Simulation summary

Sc2S3 (C2/m), at 300 K by r2SCAN => lattice thermal conductivity within one 100 nm grain (a) 3.9 W/(m K), lattice thermal conductivity within one 100 nm grain (b) 3.8 W/(m K), lattice thermal conductivity within one 100 nm grain (c) 3.1 W/(m K)
Co5AlO8 (R-3m), at 600 K by r2SCAN+U => lattice thermal conductivity within one 100 nm grain (a) 13 W/(m K), lattice thermal conductivity within one 100 nm grain (b) 13 W/(m K), lattice thermal conductivity within one 100 nm grain (c) 12 W/(m K)